Simulation summary

compound, symmetry, system, method, result
SrPd6P2, No. 205, -, DFT-r2SCAN, mean atomic volume 17 Å³ per atom
Ca2Cu(PO4)2, C2/m, -, r2SCAN+U, theoretical density 3.32 g/cm3; E_hull (compound itself excluded from the hull) 10 meV atom⁻¹
NaYIrO4, Amm2, -, DFT-r2SCAN, shear elastic modulus 65 GPa; Young's modulus E 167 GPa
CaMg2P2, P-3m1, (10-12) surface, DFT-r2SCAN, surface energy 0.9 J/m2
Er3Ni6Sn5, No. 71, "(001) slab, spin-unpolarized", DFT-r2SCAN, surface energy 1.1 J/m2
YAl3Ge3, P63/mmc, start: r²SCAN, G₀W₀@r2SCAN, G0W0 electron lifetime at 2 eV 15.0 fs; G0W0 electron inelastic scattering length at 2 eV 5.9 nm; G0W0 hole lifetime at 2 eV 11.2 fs; inelastic scattering length of holes at 2 eV in the G0W0 approximation 5.4 nm; G0W0 electron inelastic scattering length at 5 eV 1.8 nm
zinc-blende BeSe, F-43m, -, "a model fitted to full electron-phonon transport (PBEsol, on bands fitted to HSE06's, with spin-orbit coupling)", "peak directionally averaged thermoelectric power factor for holes, predicted by a model fit to full matrix elements 24 μW/(cm K²)"
Ca2(CN2)F2, No. 164, "element: C, hole: whole", "r2SCAN, with a whole hole", first inflection point of the C K-edge with a full core hole 287.7 eV; C K-edge first-peak energy with a full core hole 288.1 eV; absorption cross-section at the first C K-edge peak with a full core hole 14.015 Mb; energy of the strongest C K-edge peak (full core hole) 288.1 eV